When rhombohedral zinc(II) chloride (ZnCl$_2$) (R$\bar{3}$m, No. 166) is calculated with r2SCAN meta-GGA, the calculated band gap is 4.92 eV. When tetragonal HfZr$_2$TiSe$_8$ (P$\bar{4}$m2, No. 115) is calculated with PBEsol+U, the calculated band gap is 0.21 eV. We ran HSE06 hybrid DFT on ZrS2 (I41/amd) and found that its calculated band gap is 1.10 eV. In experiments on ZrS2 (P-3m1), the band gap is 1.68 eV (n-type). When low clinoenstatite magnesium metasilicate is calculated with DFT (PBE), the calculated band gap is 4.69 eV. In the lab, MgSiO3 (enstatite, Pbca) shows a band gap of 8.8 eV (300 K, normal-incidence specular reflectance).